C15 CaNi2 (111) surface [Fd-3m], slab: large by RPBE => adsorption energy of H by RPBE -0.77 eV
AgCo2Te4 (100) surface [Fd-3m] by RPBE => adsorption energy of H by RPBE 0.33 eV
NbFeB3 (131) surface [Cmcm] by RPBE => adsorption energy of H by RPBE -0.38 eV, adsorption energy of OH by RPBE -0.51 eV, adsorption energy of H less that of OH by RPBE 0.12 eV
TaMoN (001) surface [P4/nmm], slab: large by RPBE => adsorption energy of H by RPBE -0.28 eV, adsorption energy of OH by RPBE -0.868 eV, adsorption energy of H less that of OH by RPBE 0.59 eV
HfZr3N (010) surface [Pmn21] by RPBE => adsorption energy of H by RPBE -0.93 eV
Co3GaGe2 (0001) surface [P6/mmm] by RPBE => adsorption energy of H by RPBE -0.508 eV, adsorption energy of CO by RPBE -1.54 eV, adsorption energy of H less that of CO by RPBE 1.03 eV
Pd5Se8 (111) surface [F-43m] by RPBE => adsorption energy of H by RPBE 0.04 eV, adsorption energy of S by RPBE 0.42 eV, adsorption energy of H less that of S by RPBE -0.38 eV
TiTaMo (110) surface [I4mm], slab: large by RPBE => adsorption energy of H by RPBE -0.811 eV
ordered Mg0.4Cd0.6Se [I-4m2] by RPBE (remark: relaxed again to a volume 8% larger than its try's) => adsorption energy of H by RPBE 1.36 eV
Nb3AlC2 (10-10) surface [P63/mmc] by RPBE => adsorption energy of H by RPBE -0.492 eV
Ti3Mo2Tc3 [Immm] by RPBE => adsorption energy of H by RPBE -0.88 eV
Mg4Ir2B3 (100) surface [C2/m] by RPBE => adsorption energy of H by RPBE -0.66 eV, adsorption energy of O by RPBE -1.44 eV, adsorption energy of H less that of O by RPBE 0.78 eV